Compound & Symmetry & Case & Theory & Result \\
\hline
ZnPd$_4$La & F$\bar{4}$3m & - & PET-OMAD-S (machine-learned potential) & lowest optical-branch frequency at the BZ center (negative for an imaginary mode) -36.77 cm^-1 \\
MgPb$_3$S$_2$Se$_2$ & R3m & - & DFT-PBEsol & lowest optical-branch frequency at the BZ center (negative for an imaginary mode) 40.25 cm^-1; average lattice thermal conductivity at 300 K 0.949 W/mK; lattice thermal conductivity κ$_⊥$ (normal to c) at 300 K 0.936 W/mK; κ$_L$ along the c axis at 300 K 0.975 W/mK; orientation-averaged phonon thermal conductivity at 300 K for isotopically pure material 0.950 W/mK \\
Te$_2$O$_2$I$_7$Br & P1 & same cell size and shape as W$_2$O$_2$I$_7$Br & rVV10 & lowest optical-branch frequency at the BZ center (negative for an imaginary mode) 20.26 cm^-1 \\
BeCd$_4$SeTe$_4$ & I$\bar{4}$m2 & - & hybrid DFT (HSE06) & lowest optical-branch frequency at the BZ center (negative for an imaginary mode) 30.65 cm^-1 \\
niobium metal (Nb) & Fddd & P = 9 GPa & GAM & lowest optical-branch frequency at the BZ center (negative for an imaginary mode) 41.40 cm^-1 \\
Al$_4$Ni$_3$Pt & Cmmm & - & DFT-PBEsol & lowest optical-branch frequency at the BZ center (negative for an imaginary mode) 95.65 cm^-1; λ$_e$-ph 0.370; mean free path l$_e$ of conduction electrons at 300 K 12.94 nm \\
monoclinic silver(I) carbonate & - & - & PET-OMat-S+D3(BJ) (machine-learned potential) & lowest optical-branch frequency at the BZ center (negative for an imaginary mode) 19.45 cm^-1 \\
KTlRb$_2$H$_4$ & Cmmm & - & DFT (LDA) & lowest optical-branch frequency at the BZ center (negative for an imaginary mode) -297.9 cm^-1 \\
SnAlCuS$_4$ & I$\bar{4}$ & same cell size and shape as CuAlSnSe$_4$ & DFT (r2SCAN) & lowest optical-branch frequency at the BZ center (negative for an imaginary mode) 73.91 cm^-1 \\
CuScSe$_2$ & P$\bar{4}$2$_1$m & same cell size and shape as ScCuS$_2$ & DFT-PBEsol & lowest optical-branch frequency at the BZ center (negative for an imaginary mode) 69.60 cm^-1 \\
Hf2SnS3Se3 & P3m1 & - & r²SCAN+rVV10 & lowest optical-branch frequency at the BZ center (negative for an imaginary mode) 18.54 cm^-1 \\
wurtzite indium(III) phosphide & - & [11$\bar{2}$0]–[0001] shear strain: +1.5% & DFT (r2SCAN) & lowest optical-branch frequency at the BZ center (negative for an imaginary mode) 53.91 cm^-1 \\